DFT results

PBEsol run on SrBaTi2O6 [P4/mmm], -2% biaxial strain in the (001) plane (remark: doubtful) finished: hole mass (harmonic mean over directions) = 1.152 m_e, energy relative to the unstrained cell = 12.13 meV/atom
r2SCAN run on ordered Ga0.375Al0.625As [P3m1, no. 156], -2.4% (11-20) biaxial strain finished: hole mass (harmonic mean over directions) = 0.271 m_e, energy relative to the unstrained cell = 13.45 meV/atom, mean in-plane stress, positive in tension = -3.938 GPa
PBE run on SnCl4 [P2/c, no. 13] (remark: doubtful) finished: hole mass (harmonic mean over directions) = 1.928 m_e
mBJ run on TiCoBi [F-43m], on the lattice of ZrCoBi (remark: doubtful) finished: hole mass (harmonic mean over directions) = 0.473 m_e, largest spin moment on one atom = 0.654 μB
vdW-DF-cx run on MgZn4S3Se2 [R3m, no. 160] finished: hole mass (harmonic mean over directions) = 0.368 m_e, shear modulus (Hill average) = 23.44 GPa, Young's modulus (Hill average) = 62.50 GPa, elastic constant C11 = 100.6 GPa, elastic constant C12 = 50.62 GPa
PBE run on Hf2Sn2TeS3Se4, two-dimensional crystal, in-plane strain: +1%, biaxial (remark: doubtful: the gap is so narrow that the bands may be inverted) finished: hole mass (harmonic mean over directions) = 0.357 m_e
GLLB-SC run on ordered Si0.25Ge0.75O2 [C2, no. 5], -2.4% biaxial (010) strain at constant perpendicular cell length finished: hole mass (harmonic mean over directions) = 3.628 m_e
r2SCAN run on GaAl2PAs2 [Cm, no. 8], -2.25% biaxial (001) strain at constant perpendicular cell length finished: hole mass (harmonic mean over directions) = 0.269 m_e
r2SCAN run on Zr4GeO10 [R-3m, no. 166] finished: hole mass (harmonic mean over directions) = 1.428 m_e
GFN1-xTB (tight binding) run on GeSi2 [P3m1, no. 156], +1% strain applied along the [0001] axis finished: hole mass (harmonic mean over directions) = 0.248 m_e, energy relative to the unstrained cell = 0.903 meV/atom, uniaxial stress, positive in tension = 1.274 GPa
PBEsol run on CdSnO3 [R32, no. 155], +2.25% strain applied along the [1-100] axis (remark: doubtful) finished: hole mass (harmonic mean over directions) = 1.647 m_e
PBE+D3(BJ) run on KLaSn2O6 [P4/mmm, no. 123], +3% strain applied along the [001] axis (remark: doubtful) finished: hole mass (harmonic mean over directions) = 1.991 m_e
PBEsol+U run on Pb2HfTiO6 [R3m, no. 160] finished: hole mass (harmonic mean over directions) = 0.633 m_e
LDA run on ZrSiC2 [P3m1, no. 156], +1.6% (0001) biaxial strain finished: hole mass (harmonic mean over directions) = 1.407 m_e
r2SCAN run on LuScSi2O7 [C2, no. 5] finished: hole mass (harmonic mean over directions) = 3.104 m_e
PBEsol run on moissanite-6H (SiC), +1.5% (0001) biaxial strain finished: hole mass (harmonic mean over directions) = 0.506 m_e, energy relative to the unstrained cell = 8.308 meV/atom, mean in-plane stress, positive in tension = 8.400 GPa [experimental value: unstrained SiC (6H, P63mc): hole mass = 1 m_e (single overall value)]